First-principles data

rev-vdW-DF2//r²SCAN+rVV10 predicts that the etch step (*O)SiF3 + Cl2(g) → *OCl + SiClF3(g) (Cl2 breaking the last Si-O back bond; once the site has reacted with 1 HF) on low-quartz SiO$_2$ (0001) surface covered with geminal silanols at 9.7 OH groups per nm² (periodic slab with a lateral area of 1.44 nm²) (remark: r2SCAN+rVV10 missed its lab check on barriers; a lower path may exist) has an activation barrier (from the adsorbed state) of 2.75 eV, a transition-state energy (relative to the separated reactants) of 2.56 eV, a reverse barrier (from the adsorbed products) of 1.50 eV and an overall barrier (largest rise from any state to a later one, desorption included) of 2.75 eV.
HSE06-D3(BJ)//r²SCAN+rVV10 with a CCSD(T) cluster correction predicts that the etch step (*Si)GeH2F → *SiF + GeH2(g) (GeH2 leaving) on (111)-oriented silicon in which every top surface atom carries one H atom (periodic slab with a lateral area of 1.15 nm²) (remark: r2SCAN+rVV10 missed its lab check on barriers; the products lie above the transition state; the saddle covers only part of the step) has an activation barrier of 1.60 eV and an overall barrier (largest rise from any state to a later one, desorption included) of 1.60 eV.
RPBE//r²SCAN+rVV10 gives the reaction MoCl5 → MoCl4* + Cl* (dissociative adsorption) on bare HfO$_2$($\bar{1}$11) in the monoclinic phase (1.31 nm² slab cell) (remark: r2SCAN+rVV10 missed its lab check on barriers) an activation barrier (from the adsorbed state) of 0.25 eV, a transition-state energy (relative to the separated reactants) of -1.02 eV and a reverse barrier of 0.22 eV.
rev-vdW-DF2//r²SCAN+rVV10 gives the reaction Mo(C6H6)2 → Mo(C6H6)* + C6H6 at a full inhibitor layer of acetic acid (bound by AcOH + NH2* → C2H3O2* + NH3; 4.3 per nm²) on amorphous Si$_3$N$_4$ surface with 4.3 NH$_2$ nm⁻² and 4.3 NH nm⁻² (lateral cell area: 1.16 nm²) (remark: not checked against measurements; from a constrained structure, not a true saddle; its edge-sharing tetrahedra may be unusually reactive; one patch of a glass that a learned potential made; the slab has a lower form; the true top may be higher) an activation barrier (from the adsorbed state) of 1.35 eV.
HSE06-D3(BJ)//r²SCAN+rVV10 predicts that the reaction Si4H10(g) → Si2H5* + Si2H5* (dissociative adsorption) at two bonded surface atoms (bare Ge and bare Ge) on H-terminated Ge(110) except at the reaction site (1.36 nm² slab cell) (remark: r2SCAN+rVV10 missed its lab check on barriers) has an activation barrier (from the adsorbed state) of 0.82 eV, a transition-state energy (relative to the separated reactants) of -0.09 eV, a reverse barrier of 2.34 eV and an overall barrier (largest rise from any state to a later one) of 0.82 eV.
HSE06-D3(BJ)//r²SCAN+rVV10 gives the reaction SiH2* → SiH* + H* (decomposition of an adsorbed fragment; the group's H moves to a surface Ge atom that is two bonds from its site) bridging the two atoms of one dimer (Ge and Ge) on Si(001) 2×1 surface with the first layer replaced by Ge, without co-adsorbates (2.36 nm² slab cell) (remark: r2SCAN+rVV10 missed its lab check on barriers; the path was followed in a higher electronic state) an activation barrier of 1.42 eV and a reverse barrier of 0.84 eV.
rev-vdW-DF2//r²SCAN+rVV10 gives the reaction O-H* + Mo(PhEt)2 → O-Mo(PhEt)(PhEt·H)* (Mo(PhEt)2 = bis(ethylbenzene)molybdenum) at a full inhibitor layer of (dimethylamino)trimethylsilane (bound by SiMe3(NMe2) + H* → SiC3H9* + C2H7N; 2.7 per nm²), less one molecule per cell, on non-crystalline Al$_2$O$_3$ with 7.2 surface OH groups per square nanometer (lateral cell area: 1.11 nm²) (remark: not checked against measurements; crowded by its periodic images; one patch of a glass that a learned potential made; the slab has a lower form) an activation barrier (from the adsorbed state) of 1.72 eV.
r²SCAN+rVV10 predicts that the reaction C5H13O2Si* + H* → C3H8 + C2H6O2Si* at a full inhibitor layer of trimethoxy(propyl)silane (bound by Si(nPr)(OMe)3 + H* → SiC5H13O2* + CH4O; 1.8 per nm²) on TiN(111) capped by 1 ML O in the next-layer N positions, with one in three O bearing H (lateral cell area: 1.62 nm²) (remark: this method missed its lab check on layers' densities and losses; a higher saddle may lie on the way) has an activation barrier of 1.90 eV.